DFT results

Compound; Space group; System; Method; As displacement from the ideal lattice site [Å]
bixbyite In2O3; Ia-3; As_O center, net charge +1, off-centre As in the optimised geometry; r2SCAN; 0.93